First-principles data

Calculations on Hg (R-3m) (r2SCAN structure) with PBEsol (remark: the lattice has imaginary phonons at 295 K in one or more functionals) yield a product ρλ of resistivity and mean free path (constant mean free path, along a) of 13.5 ×10⁻¹⁶ Ω m², a product ρλ of resistivity and mean free path (constant mean free path, along c) of 10.0 ×10⁻¹⁶ Ω m² and a product ρλ of resistivity and mean free path (constant mean free path, from the conductivity's mean over directions) of 12.1 ×10⁻¹⁶ Ω m².

With r2SCAN, we obtain for Nᵢ–Sb_Si in diamond cubic Si (Fd3̄m) (charge +2, Cs symmetry, local vibrational mode: the highest of 2, mainly a stretch of Si-N) a harmonic wavenumber of 877 cm-1, a harmonic wavenumber (64-site cell, one k-point) of 883 cm-1, a harmonic wavenumber (¹⁵N in place of ¹⁴N at the defect's N) of 855 cm-1 and a harmonic wavenumber (³⁰Si in place of ²⁸Si at a Si 1.70 Å from the defect's N) of 870 cm-1.

Calculations on Al (fcc) Σ=3 asymmetric tilt boundary, GB planes (331̄)/(1 1 13), rotation axis [11̄0] with RPBE (remark: the same calculation in r2SCAN missed its lab check; a lower structure may exist) yield a grain boundary energy of 0.319 J/m².

With r2SCAN, we obtain for Ti_In in ordered In₀.₁₂₅Al₀.₈₇₅N (Cm) (ordered alloy) (remark: this charge state isn't settled) a distance from the Ti atom to its nearest neighbour, N (charge 0) of 1.97 Å and a displacement of the Ti atom from the lattice site (charge 0) of 0.06 Å.

Calculations on W_Zr in monoclinic ZrO₂ (P2₁/c) (spin state with total moment 1 μB for defect charge +1 and 2 μB for defect charge 0) with DD-r²SCAN + one-dimensional multiphonon theory with HSE06 coupling (remark: from an extrapolated curve; other routes probably dominate; such values missed their lab check badly, and real capture can be far faster) yield a direct multiphonon capture cross-section at 300 K (electron capture at charge +1) of 7.1e-18 cm².

Calculations on Os_Al in corundum (Al₂O₃) (spin state with total moment 3 μB for defect charge +2 and 2 μB for defect charge +1) with HSE06 (remark: such energies were too low in their lab check) yield a vertical emission energy if radiative (electron capture at charge +2) of 4.80 eV, a vertical photoionization energy (electron release from charge +1) of 6.90 eV, a vertical emission energy if radiative (hole capture at charge +1) of 1.22 eV and a vertical photoionization energy (hole release from charge +2) of 3.31 eV.

With PBEsol ΔSCF on r²SCAN+rVV10 geometries, we obtain for a surface O atom (bonded to H and Hf, and to Zr of the adsorbate; level with the adsorbate-free surface's top heavy atom) beside intact adsorbed Zr(NMe2)4 on hydroxylated m-HfO₂(1̄11) with terminal and bridging OH coverages of 2.3 and 2.3 nm⁻² (surface concentration Γ = 0.76 nm⁻²) (remark: its lab check passed, but had no case like this; at best metastable, as a reacted form is lower) a core-level O 1s binding energy (from the vacuum level of the adsorbate-free surface, calibrated to one measured line) of 536.88 eV and a core-level O 1s binding-energy shift (relative to the substrate's own line) of 1.53 eV.

Calculations on SiHBr₃ adspecies on the Si termination of tetragonal WSi₂(112) with detailed balance with unit sticking on optB88-vdW//rev-vdW-DF2 (remark: the same calculation in rev-vdW-DF2 missed its lab check on binding energies) yield a log10 of the desorption rate constant in s⁻¹ (200 °C) of 10.8, a log10 of the desorption rate constant in s⁻¹ (300 °C) of 11.8 and a log10 of the desorption rate constant in s⁻¹ (400 °C) of 12.4.

Calculations on a pair of neutral Ge and Ta atoms in vacuum (lowest state found, impact parameter b = 0, vs. Ecm) with scalar-relativistic LDA (remark: not checked against measurements) yield a distance of closest approach (at 300 eV) of 0.885 Å, a distance of closest approach (at 1000 eV) of 0.662 Å and a distance of closest approach (at 3000 eV) of 0.487 Å.

Calculations on an O atom (bonded to 1 In, 1 Ga and 1 Zn; 3.22 Å from the defect) at an O vacancy holding two H (charge 0; as two H on metals; the missing O was bonded to 2 In and 1 Ga; nearest metals Ga at 1.7 Å, In at 2.0 Å, In at 2.4 Å, Ga at 3.3 Å and Zn at 3.8 Å) in low-density non-crystalline InGaZnO₄ (mass density 4.75 g/cm³) with r2SCAN (remark: not checked against measurements; a learned potential made the glass; with the core hole its sign may differ) yield an initial-state O 1s binding-energy shift (relative to its element's mean in the defect-free film) of 0.43 eV and an initial-state O 1s binding-energy shift (relative to the same atom without the defect) of 0.19 eV.

With r²SCAN+rVV10, we obtain for one Zn atom on free-standing monolayer h-BN with a four-atom hole (one N and its three neighbours) whose 6 rim atoms each carry one H (remark: this method missed its lab check) a binding energy (at its deepest site, against the free atom, positive if bound) of 0.19 eV, an energy relative to the free atom (at the transition state for passing through) of 1.38 eV, an energy relative to bulk Zn (at its deepest site) of 1.49 eV, an energy relative to bulk Zn (at the transition state for passing through) of 3.06 eV, an energy relative to an adatom on the pristine sheet (at its deepest site) of -0.05 eV and an energy relative to an adatom on the pristine sheet (at the transition state for passing through) of 1.52 eV.

With ωB97M-V//ωB97X-D3(BJ), we obtain for the gas-phase ion-pair formation e⁻ + SiCl2Br → SiClBr⁺ + Cl⁻ + e⁻ (remark: not checked against measurements) a thermochemical threshold energy at 0 K of 8.59 eV.

With r²SCAN+rVV10 on rescaled rev-vdW-DF2 geometries, we obtain for one In-for-Si substitution 4.4 Å deep in C54-type TiSi₂(111) with Si termination (c > b > a cell setting) (remark: the same calculation in rev-vdW-DF2 missed its lab check on pure metals; the clean surface is partly reconstructed) a substitution energy (In taken from gaseous InH3 minus 3/2 H2, Si returned to solid Si) of -0.44 eV.

With optB88-vdW//rev-vdW-DF2, we obtain for ligand loss from adsorbed Ru(cyclo[C(CHCH₃)CHCHCHCHCH])(chd) to give Ru(chd)* and cyclo[C(CHCH₃)CHCHCHCHCH]* on Ru(0001) (chd: 1,3-cyclohexadiene) (remark: this method puts whole depositions too far uphill) a reaction energy (each species adsorbed separately) of -0.49 eV.

With PBEsol, we obtain for the wurtzite polymorph of GaN ((0001) film, εxx = εyy = -2%) (remark: not checked against measurements) a lattice constant a of 3.119 Å and a lattice constant c of 5.236 Å.

With r²SCAN ΔSCF on HSE06 geometries, we obtain for an Al atom (bonded to 4 O at 1.75 to 1.78 Å; 1.8 Å into the amorphous Al2O3 from the interface) in a stack of Al₂O₃ layer on the (110) surface of In₀.₅Ga₀.₅As (remark: atoms' shifts narrowly missed their lab check; one small model of the interface; the alloy is an ordered stand-in; the frozen core made Al's shifts 12% off in test molecules) a core-level Al 2p binding-energy shift (relative to the mean line inside the amorphous Al2O3) of -0.08 eV.

Calculations on a surface Si atom (bonded to 3 N, and to C of the adsorbate; 0.3 Å below the adsorbate-free surface's top heavy atom) beside reacted acetylacetone (enol) (split into C5H7O2 (on N and Si) and H (on N)) on bare β-Si3N4(0001) (coverage 0.67 per nm²) with HSE06 ΔSCF on r²SCAN+rVV10 geometries (remark: its lab check passed, but had no case like this; the surface is metastable, as it has a lower form; other products may be lower) yield a core-level Si 2p3/2 binding energy (from the vacuum level of the adsorbate-free surface, calibrated to one measured line) of 107.01 eV and a core-level Si 2p3/2 binding-energy shift (relative to the substrate's own line) of 0.20 eV.

With HSE06, we obtain for Ir_Ge in diamond-cubic Ge (spin state with total moment 0 μB for defect charge +1 and 1 μB for defect charge 0) (remark: such values missed their lab check) a relaxation energy (charge +1, from the geometry of charge 0) of 0.10 eV, a Huang Rhys factor (charge +1, from the geometry of charge 0) of 9.4, an effective phonon energy (charge +1, along the +1/0 configuration coordinate) of 11 meV, a relaxation energy (charge 0, from the geometry of charge +1) of 0.06 eV, a Huang Rhys factor (charge 0, from the geometry of charge +1) of 5.5 and an effective phonon energy (charge 0, along the +1/0 configuration coordinate) of 11 meV.

Calculations on the reaction MoO2Cl* + H2 → MoHO2* + HCl on (0001)-oriented AlN (uppermost Al sites ¾ NH₂, ¼ NH₃) with N-bound MoO₂Cl left by HCl elimination between MoO₂Cl₂ and a surface N-H group (in-plane cell area 1.00 nm², pressure of the gas 10 Pa) with transition-state theory on optB88-vdW//r²SCAN+rVV10 (remark: not checked against measurements; the polar slab has an unscreened field; the precursor's own reaction is doubtful; the reference surface relaxed to a lower form) yield a Arrhenius activation energy of the reaction from the adsorbed state (250 °C) of 1.60 eV, a log10 of the rate constant of the reaction from the adsorbed state in s⁻¹ (250 °C) of -6.1 and a log10 of the reaction probability per collision (250 °C) of -18.5.

With PBEsol (partly with r²SCAN force constants) + T-matrix and Boltzmann transport, we obtain for C on B's site in BN (F-43m) (neutral, 1 unpaired electron) (remark: the same calculation in r2SCAN missed its lab check; leaves out scattering by the defect's spin or reorientation) a threshold defect concentration (lowering the lattice thermal conductivity at 300 K by 10%) of 2.4e+19 cm⁻³ and a threshold defect concentration (lowering the lattice thermal conductivity at 300 K by 50%) of 3.6e+20 cm⁻³.

With PBE0-D3(BJ), we obtain for the gas-phase reaction Ir(acac)(CO)2 + H2 → IrH(CO)2 + Hacac (acac: acetylacetonato) (remark: not checked against measurements) a reaction enthalpy at 298 K of 175.6 kJ/mol and a reaction entropy at 298 K and 1 bar of 96 J/(mol K).

With harmonic transition-state theory on RPBE//rev-vdW-DF2, we obtain for the reaction Mo(N(CH3)2)* → Mo(CH3NCH2)* + H* on Si-terminated Mo3Si(110) (remark: the barrier may be too low, as DFT didn't follow the whole path) a log10 of the forward rate constant in s⁻¹ (200 °C) of 8.6, a log10 of the forward rate constant in s⁻¹ (300 °C) of 9.4, a log10 of the forward rate constant in s⁻¹ (400 °C) of 9.9 and a log10 of the backward rate constant in s⁻¹ (300 °C, per site at unit coverages) of 13.1.

With binary-encounter-Bethe (BEB) theory on Hartree-Fock orbitals with an ωB97M-V threshold, we obtain for gaseous GeH2(GeH3) (name: (germyl)dihydridogermanium) (remark: not checked against measurements) a peak total electron-impact ionization cross section of 9.33 Å² and an electron energy at the peak of the ionization cross section of 55 eV.

With PBEsol (partly with r²SCAN force constants) + T-matrix and Boltzmann transport, we obtain for a vacancy on O's site in beta-Ga2O3 (C2/m) (fourfold O site, neutral, 1e20 defects/cm³, averaged over directions) (remark: the same calculation in r2SCAN missed its lab check; a lower structure may have been missed; this charge state may not be the stable one) a lattice thermal conductivity at 300 K (free paths limited by boundaries to 20 nm) of 5.09 W/(m K), a lattice thermal conductivity at 300 K (free paths limited by boundaries to 100 nm) of 7.76 W/(m K) and a lattice thermal conductivity at 300 K (free paths limited by boundaries to 1000 nm) of 11.4 W/(m K).

With HSE06 on r²SCAN+rVV10 geometries, we obtain for bulk orthorhombic Pca2_1 Hf₀.₅Zr₀.₅O₂ (ordered alloy, at +1% biaxial strain in its (111) plane) (remark: not checked against measurements) a calculated band gap of 5.7 eV.

With RPBE//rev-vdW-DF2, we obtain for Sc(CH3CH(CH2)CH3)Cp2 adsorbed on Al/Sc-terminated Al3Sc(111) (remark: the same calculation in rev-vdW-DF2 missed its lab check; a pose with a barely broken bond is lower; some starts fell apart, so it may be short-lived) a formation energy (against Sc(s), CH4(g) and H2(g)) of 14.71 eV.

With RPBE//rev-vdW-DF2, we obtain for dissociation of adsorbed AlBrI₃ into AlBrI₂* and I* on Al-terminated Al₃Ta(110) (remark: a bond is so stretched that an adsorbate may be little more than its pieces; an earlier saddle may be higher) an activation barrier from the adsorbed reactant of 0.04 eV.

Calculations on Si_Li in ferroelectric LiTaO₃ with DD-RSH-CAM yield a transition level above valence band (+3/+2) of 5.82 eV, a transition level below conduction band (+3/+2) of 0.80 eV, a transition level above valence band (+2/+1) of 6.34 eV and a transition level below conduction band (+2/+1) of 0.28 eV.

Calculations on one Na atom on free-standing monolayer 1H-WS2 with a vacancy of one W and all its six S neighbours with rev-vdW-DF2 on r²SCAN+rVV10 geometries (remark: the same calculation in r2SCAN+rVV10 missed its lab check; may not be converged; the empty opening is metastable) yield an energy relative to the free atom (at the transition state for passing through) of -2.62 eV and an energy relative to an adatom on the pristine sheet (at the transition state for passing through) of -1.86 eV.

Calculations on the cleavage of the Si–N bond of the silicon nitride cluster model Si(OH)₃-N(SiH₃)₂ by HF in aqueous solution (microsolvated by 3 extra waters, 1 mol/L etchant, associative route) with r²SCAN-D4/SMD//B3LYP-D4 (remark: this method missed its lab check; ωB97M-V's Si-N barriers are far below those from measured etch rates) yield a Gibbs energy barrier at 25 °C (largest rise from the reactants or any minimum reached first) of 55.0 kJ/mol and a log10 of the Eyring rate per bond in s⁻¹ (25 °C, 1 mol/L of etchant) of 3.2.

Calculations on the Σ3 CSL asymmetric tilt boundary in bcc Mo (GB planes (552) and (112), rotation axis [11̄0]) with LAK + Landauer transport (remark: the same calculation in r2SCAN missed its lab check) yield a specific resistance of 0.918 fΩ m², a mean electron reflection probability (incident from the (552) grain) of 51.1 %, a mean electron reflection probability (incident from the (112) grain) of 51.6 % and a Landauer conductance per area of 0.5592 ×10¹⁵ S/m².

Calculations on Be_Al in zinc blende AlSb with DD-RSH-CAM + a hydrogenic model with r²SCAN's band mass (remark: spin-orbit coupling matters here, and is left out; this method missed its lab check) yield a transition level above valence band (0/-1) of 0.06 eV and a transition level below conduction band (0/-1) of 1.74 eV.